{"formula": "Sr₄Hf₃O₁₀", "sg": "I4/mmm", "case": "+0.5% biaxial strain in the (110) plane", "xc": "PBEsol", "volume [Å³/atom]": 14.3}